Calculated properties

Crystal, System, Theory, Remark, "Dissociation energy for release of a free H atom, EF = E_VBM of a-InGaZnO4 [eV]"
a Si vacancy with added H near the interface of amorphous SiO2 on amorphous InGaZnO4, 1.8 Å into the amorphous SiO2 from interface 1, HISS, one site in one model; includes a wider rearrangement of the stack; the passivant doesn't stay bonded at the defect; its depth differs with its charge; not checked against measurements, 5.37